Calculations on a neutral Bi-on-Sn antisite defect (BiSn) in a sheet of SnBiSbTe$_{4}$ (28-atom cell, from the pure elements) with PBE yield a defect formation enthalpy ΔH$_{f}$ of 0.68 eV.
Calculations on a neutral vacancy on the Te sublattice (VTe) (6-fold site) in Nb$_{3}$Te$_{4}$ (space group No. 176) (28-atom cell, Nb-rich) with SCAN (remark: doubtful: it includes the strain energy of another functional's geometry) yield a defect formation enthalpy ΔH$_{f}$ of 1.94 eV.
Calculations on a neutral K interstitial (K$_{i}$) in KNaTe (space group No. 62) (24-atom cell, from the pure elements) with vdW-DF-cx (remark: doubtful: it includes the strain energy of another functional's geometry) yield a defect formation enthalpy ΔH$_{f}$ of 1.88 eV.
With EAM (force field), we obtain for a neutral vanadium interstitial in body-centered cubic vanadium (32-atom cell, from the pure elements) a defect formation enthalpy ΔH$_{f}$ of 4.10 eV.
Calculations on a neutral vacancy on the C sublattice (VC) (site 3 of 6) in PbSi$_{5}$C$_{6}$ (space group No. 156) (36-atom cell, from the pure elements) with r2SCAN (remark: doubtful: it includes the strain energy of another functional's geometry) yield a defect formation enthalpy ΔH$_{f}$ of 3.15 eV.
With PET-OMat-S (machine-learned potential), we obtain for neutral Rb_i in AsBr2RbSn2 (space group P-6m2) (24-atom supercell, referenced to the pure elements) a defect formation enthalpy ΔH$_{f}$ of -0.47 eV.
Calculations on a neutral Se-on-Te antisite in Hf2SSe2Te (space group P3m1) (24-atom cell, from the pure elements) with RPBE (remark: doubtful: it includes the strain energy of another functional's geometry) yield a defect formation enthalpy ΔH$_{f}$ of -0.94 eV.
Calculations on a neutral vacancy on the C sublattice (VC) (site 4 of 6) in SnSi$_{5}$C$_{6}$ (space group No. 156) (48-atom cell, from the pure elements) with PBE (remark: doubtful: it includes the strain energy of another functional's geometry) yield a defect formation enthalpy ΔH$_{f}$ of 3.64 eV.
Calculations on a neutral vacancy on the In sublattice (VIn) in ordered Mn$_{3}$In$_{0.5}$Ga$_{0.5}$C (space group No. 225) (40-atom cell, from the pure elements) with PBEsol yield a defect formation enthalpy ΔH$_{f}$ of 2.64 eV.
Calculations on the neutral He interstitial (He$_{i}$) in rhodium (27-atom cell, from the pure elements) with PBEsol yield a defect formation enthalpy ΔH$_{f}$ of 5.19 eV.
Calculations on a neutral vacancy on the Sc sublattice (VSc) in orthorhombic lanthanum scandate (40-atom cell, from the pure elements) with SevenNet-0 (machine-learned potential) yield a defect formation enthalpy ΔH$_{f}$ of 12.86 eV.
With SCAN, we obtain for a neutral Sn-on-Ge antisite defect (SnGe) in ordered Sn$_{0.5}$Ge$_{0.5}$ (space group No. 166) (28-atom cell, Sn-rich) (remark: doubtful: it includes the strain energy of another functional's geometry) a defect formation enthalpy ΔH$_{f}$ of 0.02 eV.